First-principles data

Crystal; Symmetry; Functional; Result
Sc3In(SH)4S4; P3m1, #156; hybrid DFT (HSE06); theoretical band gap 2.40 eV
Li23N8H; P3m1, #156; hybrid DFT (HSE06); net magnetic moment 0.00 μB per atom